| Crystal | Space group | System | Theory | Gap between the layers (at 5.2% shear strain) [Å] | Gap between the layers (at 5.7% shear strain) [Å] | Gap between the layers (at 6.1% shear strain) [Å] | Gap between the layers (at 7% shear strain) [Å] |
|---|---|---|---|---|---|---|---|
| Sb2Te3 | R-3m | tetradymite structure, in shear on (0001) along [2-1-10], other stresses relaxed | r2SCAN+rVV10 | 3.089 | 3.095 | 3.114 | 3.167 |